{"formula": "monoclinic Ag1 Bi2 Cl1 S3", "sg": "No. 11", "case": "mobile holes (h⁺)", "xc": "r2SCAN + SOC", "remark": "The undoped crystal's own electrons and holes change the coefficient by 10 μV/K or more up to 10¹⁸ per cm³ at 600 K and up to 10¹⁹ at 900 K, and the second set's often at heavier doping and lower temperature too. Those values hang on the gap, and on giving electrons and holes the same relaxation time. r2SCAN usually makes a gap too narrow. HSE06 gives these bands a gap of 1.16 eV", "Seebeck coefficient at 600 K (doping 1e+18 per cm³) [μV/K]": 708, "Seebeck coefficient at 600 K (doping 1e+19 per cm³) [μV/K]": 520, "Seebeck coefficient at 600 K (doping 1e+20 per cm³) [μV/K]": 323, "Seebeck coefficient at 600 K (doping 1e+21 per cm³) [μV/K]": 131}
{"formula": "trigonal Ca1 O6 Sb1 V1", "sg": "No. 163", "case": "mobile holes (h⁺)", "xc": "r2SCAN + SOC", "Seebeck coefficient at 600 K (doping 1e+18 per cm³) [μV/K]": 850, "Seebeck coefficient at 600 K (doping 1e+19 per cm³) [μV/K]": 652, "Seebeck coefficient at 600 K (doping 1e+20 per cm³) [μV/K]": 453, "Seebeck coefficient at 600 K (doping 1e+21 per cm³) [μV/K]": 255}
{"formula": "Sm4N2S3", "sg": "C2/m", "case": "holes", "xc": "r2SCAN + SOC", "Seebeck coefficient at 600 K (doping 1e+18 per cm³) [μV/K]": 615, "Seebeck coefficient at 600 K (doping 1e+19 per cm³) [μV/K]": 418, "Seebeck coefficient at 600 K (doping 1e+20 per cm³) [μV/K]": 227, "Seebeck coefficient at 600 K (doping 1e+21 per cm³) [μV/K]": 74}
{"formula": "monoclinic Ca2 Ga1 Nb1 O6", "sg": "No. 12", "case": "mobile holes (h⁺)", "xc": "r2SCAN + SOC", "Seebeck coefficient at 600 K (doping 1e+18 per cm³) [μV/K]": 737, "Seebeck coefficient at 600 K (doping 1e+19 per cm³) [μV/K]": 539, "Seebeck coefficient at 600 K (doping 1e+20 per cm³) [μV/K]": 343, "Seebeck coefficient at 600 K (doping 1e+21 per cm³) [μV/K]": 167}
{"formula": "orthorhombic Ba1 Bi1 Cl1 O2", "sg": "No. 63", "case": "mobile holes (h⁺)", "xc": "HSE06 + SOC", "Seebeck coefficient at 600 K (doping 1e+18 per cm³) [μV/K]": 730, "Seebeck coefficient at 600 K (doping 1e+19 per cm³) [μV/K]": 531, "Seebeck coefficient at 600 K (doping 1e+20 per cm³) [μV/K]": 333, "Seebeck coefficient at 600 K (doping 1e+21 per cm³) [μV/K]": 135}
{"formula": "cubic Au1 Cd1 Sb1", "sg": "No. 216", "case": "electrons as charge carriers", "xc": "r2SCAN + SOC", "remark": "The undoped crystal's own electrons and holes change the coefficient by 10 μV/K or more up to 10²¹ per cm³ at 300 K, up to 10²¹ at 600 K and up to 10²¹ at 900 K, and the second set's often at heavier doping and lower temperature too. Those values, of which some even have their sign reversed, hang on the overlap, and on giving electrons and holes the same relaxation time. r2SCAN can close a real gap. HSE06 gives these bands no gap", "Seebeck coefficient at 600 K (doping 1e+18 per cm³) [μV/K]": 2, "Seebeck coefficient at 600 K (doping 1e+19 per cm³) [μV/K]": 2, "Seebeck coefficient at 600 K (doping 1e+20 per cm³) [μV/K]": 1, "Seebeck coefficient at 600 K (doping 1e+21 per cm³) [μV/K]": -3}
{"formula": "orthorhombic Ge1 Ir1 Nb1", "sg": "No. 62", "case": "electrons as charge carriers", "xc": "r2SCAN + SOC", "remark": "The undoped crystal's own electrons and holes change the coefficient by 10 μV/K or more up to 10²¹ per cm³ at 300 K, up to 10²¹ at 600 K and up to 10²¹ at 900 K, and the second set's often at heavier doping and lower temperature too. Those values, of which some even have their sign reversed, hang on the overlap, and on giving electrons and holes the same relaxation time", "Seebeck coefficient at 600 K (doping 1e+18 per cm³) [μV/K]": -1, "Seebeck coefficient at 600 K (doping 1e+19 per cm³) [μV/K]": -1, "Seebeck coefficient at 600 K (doping 1e+20 per cm³) [μV/K]": -2, "Seebeck coefficient at 600 K (doping 1e+21 per cm³) [μV/K]": -9}
{"formula": "rhombohedral Cd1 Mg1 S2", "sg": "No. 160", "case": "electrons as charge carriers", "xc": "r2SCAN + SOC", "Seebeck coefficient at 600 K (doping 1e+18 per cm³) [μV/K]": -392, "Seebeck coefficient at 600 K (doping 1e+19 per cm³) [μV/K]": -203, "Seebeck coefficient at 600 K (doping 1e+20 per cm³) [μV/K]": -66}